DFT results

Ba₂Zn₃Ga₄Al [P4̄m2, #115] by DFT-r2SCAN (remark: metallic, and in good metals electrons carry most of the heat) → B/G 1.48, longitudinal sound velocity 4.19 km s⁻¹, speed of sound (transverse waves) 2.50 km s⁻¹, average speed of sound 2.76 km s⁻¹, θ_D 294 K, minimum phonon thermal conductivity 0.65 W/m·K